First-principles data

| crystal | symmetry | case | theory | remark | defect formation energy with the Mo chemical potential set to bulk Mo [eV] |
|---|---|---|---|---|---|
| Mo3Al | Pm-3n, no. 223 | V_Mo^× defect | r²SCAN | not checked against measurements | 3.36 |